Simulation summary

Task: estimate the LC-ωPBE-D3(BJ)/SMD//B3LYP-D4 result for the aqueous cleavage of the Si-Si bond of Si(OH)3-SiH2PH2 (a cluster model of phosphorus-doped silicon) by F⁻ (microsolvated by 3 extra waters, 1 mol/L etchant, associative route, not the most favorable path found) (remark: this method missed its lab check).
Answer: Gibbs energy barrier at 25 °C (largest rise from the reactants or any minimum reached first) 68.5 kJ/mol

Q: What does r²SCAN-D4/SMD//B3LYP-D4 give for Si-H bond oxidation by H2O2 together with NH3 in water, with the Si(SiH3)2(OH)-H cluster representing silicon (microsolvated with 3 more H2O, 1 mol/L etchant, pre-formed etchant complex, alternative route, oxidation in a single step) (remark: this method missed its lab check)?
A: The Gibbs energy barrier at 25 °C (largest rise from the reactants or any minimum reached first) is 47.4 kJ/mol.

Task: estimate the PBE0-D3(BJ)/SMD//B3LYP-D4 result for Si–Cl bond scission by OH⁻(aq) in the Si(SiH3)3–Cl cluster representing a halogen-etched Si surface (4 extra explicit H2O, [etchant] = 1 M, direct, adduct-free alternative to the lowest pathway found) (remark: this method missed its lab check; rough, as a constrained structure stands in for a saddle).
Answer: Gibbs energy barrier at 25 °C (largest rise from the reactants or any minimum reached first) 37.5 kJ/mol

Q: What does r²SCAN-D4/SMD//B3LYP-D4 give for the aqueous cleavage of the Si-N bond of Si(NHSiH3)(NH2)2-NH2 (a cluster model of silicon nitride) by HF (3 further explicit waters, etchant at 1 mol/L, associative path) (remark: this method missed its lab check; ωB97M-V's Si-N barriers are far below those from measured etch rates)?
A: The Gibbs energy barrier at 25 °C (largest rise from the reactants or any minimum reached first, even off the path) is 22.4 kJ/mol and the log10 of the Eyring rate per bond in s⁻¹ (25 °C, 1 mol/L of etchant) is 8.9.

Task: estimate the r²SCAN-D4/SMD//B3LYP-D4 result for the cleavage of the Si-N bond in Si(NH2)2(OH)-N(SiH3)2 (Si3N4 cluster model) by aqueous F⁻ in the presence of NH4⁺ (3 extra explicit H2O, [preassociated etchant] = 1 M, associative alternative to the lowest-energy path found) (remark: this method missed its lab check; ωB97M-V's Si-N barriers are far below those from measured etch rates).
Answer: Gibbs energy barrier at 25 °C (largest rise from the reactants or any minimum reached first) 84.4 kJ/mol

Q: What does LC-ωPBE-D3(BJ)/SMD//B3LYP-D4 give for scission of the Si-O bond of Si(C2H5)(CH3)2-OSiH3 by acid hydrolysis with H3O⁺ in aqueous medium, with Si(C2H5)(CH3)2-OSiH3 a cluster model of a silylated oxide or low-k film (with 3 extra water molecules treated explicitly, 1 mol L⁻¹ etchant, direct pathway involving no adduct) (remark: this method missed its lab check; probably too high, as the hydronium must stay beside the bond)?
A: The Gibbs energy barrier at 25 °C (largest rise from the reactants or any minimum reached first) is 101.5 kJ/mol and the log10 of the Eyring rate per bond in s⁻¹ (25 °C, 1 mol/L of etchant) is -5.0.

Task: estimate the LC-ωPBE-D3(BJ)/SMD//B3LYP-D4 result for scission of the hafnium–oxygen bond of Hf(OH)3-OY(OH)2(H2O), a cluster model of doped or mixed HfO2, by HCl in water (explicit solvation by 3 extra waters, 1 molar etchant in preassociated form, bond from metal to entering group formed first) (remark: this method missed its lab check; the metal has fewer neighbors than in many solids, so may react far more easily than its film; the metal may hold too few waters; ωB97M-V's barriers on metals are below measured ones; forms with a further bridge, which can be much lower, were left out).
Answer: Gibbs energy barrier at 25 °C (largest rise from the reactants or any minimum reached first) 63.7 kJ/mol and log10 of the Eyring rate per bond in s⁻¹ (25 °C, 1 mol/L of preassociated etchant) 1.6

Q: What does ωB97M-V/C-PCM//B3LYP-D4 give for the aqueous cleavage of the Si-O bond of Si(OH)3-OPO(OH)2 (a cluster model of phosphosilicate glass) by HF with H3PO4 (3 additional explicit water molecules, 1 M preassociated etchant, associative pathway) (remark: this method missed its lab check)?
A: The Gibbs energy barrier at 25 °C (largest rise from the reactants or any minimum reached first) is 51.4 kJ/mol and the log10 of the Eyring rate per bond in s⁻¹ (25 °C, 1 mol/L of preassociated etchant) is 3.8.

Task: estimate the LC-ωPBE-D3(BJ)/SMD//B3LYP-D4 result for the aqueous cleavage of the Si-O bond of Si(CH3)2(OH)-OSi(OH)3 (a cluster model of a low-k organosilicate) by HF with HCl (3 further explicit waters, etchant at 1 mol/L, its parts already together, an alternative to the lowest path found, associative path) (remark: this method missed its lab check).
Answer: Gibbs energy barrier at 25 °C (largest rise from the reactants or any minimum reached first) 73.5 kJ/mol

Task: estimate the PBE0-D3(BJ)/SMD//B3LYP-D4 result for the aqueous cleavage of the Si-O bond of Si(OSiH3)F2-OSiH3 (a cluster model of SiO2) by acid hydrolysis with H3O⁺ (no further explicit waters, etchant at 1 mol/L, associative path) (remark: this method missed its lab check; with so few waters the barrier may be far off).
Answer: Gibbs energy barrier at 25 °C (largest rise from the reactants or any minimum reached first) 105.1 kJ/mol and log10 of the Eyring rate per bond in s⁻¹ (25 °C, 1 mol/L of etchant) -5.6

Q: What does ωB97M-V/SMD//B3LYP-D4 give for aqueous-phase Ge-O bond scission by HF in the SiGe oxide model cluster Ge(OH)F2-OSiH3 (with 3 extra explicit water molecules and 1 M etchant, via an associative route) (remark: this method missed its lab check; another path, with a much lower barrier, may be taken instead)?
A: The Gibbs energy barrier at 25 °C (largest rise from the reactants or any minimum reached first) is 38.9 kJ/mol and the log10 of the Eyring rate per bond in s⁻¹ (25 °C, 1 mol/L of etchant) is 6.0.

Task: estimate the PBE0-D3(BJ)/SMD//B3LYP-D4 result for aqueous Si–Si hydrolysis of the silicon model cluster Si(OH)3–SiH2F (associative mechanism, in pure water, 3 extra water molecules treated explicitly) (remark: this method missed its lab check).
Answer: Gibbs energy barrier at 25 °C (largest rise from the reactants or any minimum reached first) 96.7 kJ/mol and log10 of the Eyring rate per bond in s⁻¹ (25 °C, in pure water) -4.1

Task: estimate the PBE0-D3(BJ)/SMD//B3LYP-D4 result for the splitting of the silicon model compound SiF3-Si(OH)3 at the Si-Si bond by the HF2⁻ anion in water (with 3 extra explicit water molecules and 1 M etchant, via an associative route) (remark: this method missed its lab check).
Answer: Gibbs energy barrier at 25 °C (largest rise from the reactants or any minimum reached first) 72.4 kJ/mol and log10 of the Eyring rate per bond in s⁻¹ (25 °C, 1 mol/L of etchant) 0.1

Q: What does PBE0-D3(BJ)/SMD//B3LYP-D4 give for Si-H scission by HF (aq., SiH(SiH3)2-H cluster for Si) (with 6 extra explicit water molecules and 1 M etchant, via an associative route) (remark: this method missed its lab check)?
A: The Gibbs energy barrier at 25 °C (largest rise from the reactants or any minimum reached first) is 80.2 kJ/mol and the log10 of the Eyring rate per bond in s⁻¹ (25 °C, 1 mol/L of etchant) is -1.3.

Task: estimate the ωB97M-V/C-PCM//B3LYP-D4 result for Ga–O bond scission in Ga(OH)F(H2O)-OGa(OH)2(H2O), a molecular model of Ga2O3, via acidic hydrolysis with H3O⁺ in water (hydrolysis reaction, 3 additional explicit waters, etchant concentration 1 mol/L) (remark: this method missed its lab check; the metal has fewer neighbors than in many solids, so may react far more easily than its film; the metal may hold too few waters; ωB97M-V's barriers on metals are below measured ones; forms with a further bridge, which can be much lower, were left out).
Answer: Gibbs energy barrier at 25 °C (largest rise from the reactants or any minimum reached first) 66.3 kJ/mol and log10 of the Eyring rate per bond in s⁻¹ (25 °C, 1 mol/L of etchant) 1.2

Task: estimate the PBE0-D3(BJ)/SMD//B3LYP-D4 result for the oxidation of GeH(SiH3)(OH)-SiH3 (cluster model of SiGe) at the Ge-Si bond by CH₃CO₃H in the presence of HF in water (stepwise oxidation, alternative to the lowest path found, 3 added explicit waters, 1 M preassembled etchant) (remark: this method missed its lab check; ωB97M-V's barriers for Ge and SiGe are far above those from measured etch rates).
Answer: Gibbs energy barrier at 25 °C (largest rise from the reactants or any minimum reached first) 66.9 kJ/mol